DFT results

pristine monoclinic HfO$_2$(001), surface Hf atom (bonded to 6 O, and to N of the adsorbate; 1.1 Å below the adsorbate-free surface's top heavy atom) beside reacted SiMe3(NHSiMe3) (split into C3H10NSi (on Hf) and C3H9Si (on O)), coverage 0.95 × 10¹⁴ cm⁻² | HSE06 ΔSCF on r2SCAN+rVV10 geometries (remark: its lab check passed, but had no case like this; the surface is metastable, as it has a lower form; its calibration, in a metal, may not carry over; other products may be lower; less sure for a transition metal in a compound) | Hf 4f7/2 core-level binding energy (CLBE, from the surface's pre-adsorption vacuum level, aligned to one measured peak) 21.90 eV